F-covered Si(100)-p(2×1) with all dimers doubly occupied (one F per dimer Si), surface Si atom (bonded to F and 2 Si, and to O of the adsorbate; 1.4 Å below the adsorbate-free surface's top heavy atom; Si-F 1.61 Å, Si-Si 2.35 Å, Si-adsorbate O 1.65 Å) beside reacted H2O2 (split into 2 × OH (on Si)), coverage 0.85 per nm² / r2SCAN ΔSCF on r2SCAN+rVV10 geometries (remark: other products may be lower) / silicon 2p3/2 ionisation energy referred to the adsorbate-free surface's vacuum level after calibration against a single measured line: 107.72 eV / Si 2p3/2 chemical shift referenced to the substrate's own Si 2p3/2 line: 2.18 eV / Si 2p3/2 XPS shift due to initial-state effects, measured from the substrate's own peak: 1.32 eV / final-state term of ΔE_B(Si 2p3/2) relative to the substrate peak: 0.86 eV
bare, unpassivated NiSi(010) (space group No. 62, Pnma setting, b shortest), Si atom (in I2Si; bonded to 2 I, and to 2 Si of the surface) of reacted SiI4 (split into I2Si (on Ni and Si) and 2 × I (on Ni and Si)), coverage 0.89 per nm² / RPBE ΔSCF on r2SCAN+rVV10 geometries (remark: its lab check passed, but had no case like this; the thin slab distorts; the surface is metastable, as it has a lower form; other products may be lower) / Si 2p3/2 XPS peak position on a Fermi-referenced binding-energy scale calibrated with one measured line: 100.14 eV / Si 2p3/2 chemical shift referenced to the substrate's own Si 2p3/2 line: 0.47 eV
low-cristobalite SiO2 (101) facet carrying trimethylsilyloxy groups at 2.4/nm² and OH at 2.4/nm², surface Si atom (bonded to O and 2 C, and to O of the adsorbate; 1.2 Å below the adsorbate-free surface's top heavy atom) beside reacted butanal (turned into C5H11O (with CH3 from the slab, on Si)), coverage 0.61 per nm² / PBEsol ΔSCF on r2SCAN+rVV10 geometries (remark: its lab check passed, but had no case like this; one of several forms of this termination; other products may be lower) / silicon 2p3/2 ionisation energy referred to the adsorbate-free surface's vacuum level after calibration against a single measured line: 106.14 eV / Si 2p3/2 chemical shift referenced to the substrate's own Si 2p3/2 line: -1.45 eV